Q: What does LC-ωPBE + transition-state theory with a kT/h prefactor give for Si dangling bond back-bonded to two Si and one O near the HfSiO4/Si(001) interface (0.7 Å into the Si from interface 1, the upper (001) face of Si against HfSiO4, total charge 0, reaction: among the atoms of Si• + HCl, a step that breaks O-Hf and O-H and forms Si-H and Si-Cl) (remark: one path at one site in one model; a more direct path may be much lower; not checked against measurements)?
A: The log10 k_−1 (k_−1 in s⁻¹, reverse step, ZPE-corrected) at 125 °C is -5.3 and the log10 k_−1 (k_−1 in s⁻¹, reverse step, ZPE-corrected) at 400 °C is 2.4.

Q: What does r2SCAN+rVV10 + transition-state theory with a kT/h prefactor give for an O₂Si≡Si• centre near the SiO2/Si(110) interface (1.4 Å into the amorphous SiO2 from interface 1, total charge 0, reaction: Si-H + NH3 → Si-NH2 + H2) (remark: one path at one site in one model; an end point may not be fully relaxed; more than one step, with one saddle converged; not checked against measurements)?
A: The log10 k_−1 (k_−1 in s⁻¹, reverse step, ZPE-corrected) at 125 °C is -13.8 and the log10 k_−1 (k_−1 in s⁻¹, reverse step, ZPE-corrected) at 400 °C is -2.7.

Task: estimate the HISS + transition-state theory with a kT/h prefactor result for a Si dangling bond (backed by two N and one O) near the interface of Si2N2O on Si(001) (3.4 Å into the amorphous Si2N2O from interface 2, total charge 0, reaction: Si• + HF → Si-F + H) (remark: one path at one site in one model; the released atom ends up bonded, not free; an end point may not be fully relaxed; more than one step, with one saddle converged; not checked against measurements).
Answer: log10 k_−1 (k_−1 in s⁻¹, reverse step, ZPE-corrected) at 125 °C -18.8 and log10 k_−1 (k_−1 in s⁻¹, reverse step, ZPE-corrected) at 400 °C -5.6

Q: What does RPBE + transition-state theory with a kT/h prefactor give for the arsenic dangling bond backed by two gallium atoms in the vicinity of the interface of Al2O3 with arsenic-terminated GaAs(001) (0.7 Å into the GaAs from interface 1, the upper As-terminated (001) face of GaAs against Al2O3, total charge 0, reaction: among the atoms of As-H + H2O, a step that breaks As-H and O-H and forms As-As, Al-O and H-H) (remark: one path at one site in one model; a more direct path may be much lower; not checked against measurements)?
A: The log10 k_−1 (k_−1 in s⁻¹, reverse step, ZPE-corrected) at 125 °C is 1.4 and the log10 k_−1 (k_−1 in s⁻¹, reverse step, ZPE-corrected) at 400 °C is 6.3.

Q: What does r2SCAN + transition-state theory with a kT/h prefactor give for an O vacancy near the interface of amorphous La2O3 on amorphous HfO2 (0.5 Å into the amorphous HfO2 from interface 1, total charge 0, reaction: the O vacancy + H2 → 2 H on its cations) (remark: one path at one site in one model; may include a change elsewhere in the stack; a lower spin state wasn't relaxed; not checked against measurements)?
A: The log10 k_−1 (k_−1 in s⁻¹, reverse step, ZPE-corrected) at 125 °C is -30.0 and the log10 k_−1 (k_−1 in s⁻¹, reverse step, ZPE-corrected) at 400 °C is -12.2.

Q: What does r2SCAN + transition-state theory with a kT/h prefactor give for a non-defective O atom near the HfO2/Si(001) interface (1.2 Å into the amorphous HfO2 from interface 2, the lower (001) face of Si against HfO2, total charge +1, reaction: H in a bond of the channel → H on the interface's O) (remark: one path at one site in one model; not checked against measurements)?
A: The log10 k_−1 (k_−1 in s⁻¹, reverse step, ZPE-corrected) at 125 °C is -7.0 and the log10 k_−1 (k_−1 in s⁻¹, reverse step, ZPE-corrected) at 400 °C is 1.4.

Q: What does r2SCAN+rVV10 + transition-state theory with a kT/h prefactor give for an O vacancy near the interface of monoclinic HfO2(001) on amorphous SiO2 (0.5 Å into the monoclinic HfO2 from interface 2, total charge 0, reaction: the O vacancy + H2 → 2 H on its cations) (remark: one path at one site in one model; not checked against measurements)?
A: The log10 k_−1 (k_−1 in s⁻¹, reverse step, ZPE-corrected) at 125 °C is -19.8 and the log10 k_−1 (k_−1 in s⁻¹, reverse step, ZPE-corrected) at 400 °C is -6.2.

Task: estimate the HISS + transition-state theory with a kT/h prefactor result for a Ge dangling bond (backed by two Si and one Ge) near the interface of SiO2 on relaxed Si0.25Ge0.75(001) (0.9 Å into the Si0.25Ge0.75 from interface 1, total charge 0, reaction: Ge-H + H′2 → Ge-H′ + HH′) (remark: one path at one site in one model; the products have a lower arrangement; the same calculation in HSE06 missed its lab check).
Answer: log10 k_−1 (k_−1 in s⁻¹, reverse step, ZPE-corrected) at 125 °C -17.8 and log10 k_−1 (k_−1 in s⁻¹, reverse step, ZPE-corrected) at 400 °C -5.0

Task: estimate the r2SCAN + transition-state theory with a kT/h prefactor result for a Si₂Ge-back-bonded Ge dangling bond near the interface of SiO2 with strain-free Si0.5Ge0.5(001) (1.4 Å into the Si0.5Ge0.5 from interface 1, total charge +1, reaction: Ge-H + H on an anion → bare Ge + H2) (remark: one path at one site in one model; the same calculation in HSE06 missed its lab check).
Answer: log10 k_−1 (k_−1 in s⁻¹, reverse step, ZPE-corrected) at 125 °C 8.0 and log10 k_−1 (k_−1 in s⁻¹, reverse step, ZPE-corrected) at 400 °C 10.3

Task: estimate the HSE06 + transition-state theory with a kT/h prefactor result for a Si dangling bond (backed by three O) near the interface of SiO2 on Si0.75Ge0.25(110) strained to Si (4.3 Å into the amorphous SiO2 from interface 2, total charge 0, reaction: Si-Cl + H2O → Si-OH + HCl) (remark: one path at one site in one model; an end point may not be fully relaxed; not checked against measurements).
Answer: log10 k_−1 (k_−1 in s⁻¹, reverse step, ZPE-corrected) at 125 °C 5.8 and log10 k_−1 (k_−1 in s⁻¹, reverse step, ZPE-corrected) at 400 °C 9.0